Au2PdTi (Pmmn, orthorhombic)
functional: r2SCAN
V/N: 16 Å³ per atom